First-principles data

1. In–As bond cleavage in In(OH)2(H2O)-AsH2 (a cluster model of InAs) by HCl in aqueous solution, explicit solvation by 3 extra waters, 1 molar etchant in preassociated form, bond from metal to entering group formed first: ωB97M-V/SMD//B3LYP-D4 (remark: this method missed its lab check; includes the metal's uptake of water; the metal may hold too few waters) electronic energy ΔE of the product complex referenced to the free reactants -78.2 kJ mol⁻¹
2. F⁻-mediated splitting of Ge(OH)3-OGe(OH)3 (GeO2 model cluster) at its Ge–O bond under aqueous conditions, plus 4 explicit H2O, etchant conc. 1 M, proceeding associatively: ωB97M-V/SMD//B3LYP-D4 (remark: this method missed its lab check) electronic energy ΔE of the product complex referenced to the free reactants -91.4 kJ mol⁻¹
3. the aqueous cleavage of the Si-N bond of Si(OSiH3)3-NHSiH3 (a cluster model of silicon oxynitride) by H2PO4⁻, 3 further explicit waters, etchant at 1 mol/L, associative path: ωB97M-V/SMD//B3LYP-D4 (remark: this method missed its lab check) electronic energy ΔE of the product complex referenced to the free reactants -76.3 kJ mol⁻¹
4. Si–C bond cleavage in the SiC or SiCO cluster model SiF3-CH(SiH3)2 by HF in aqueous solution, plus 3 explicit H2O, etchant conc. 1 M, proceeding associatively: ωB97M-V/SMD//B3LYP-D4 (remark: this method missed its lab check) electronic energy ΔE of the product complex referenced to the free reactants -115.0 kJ mol⁻¹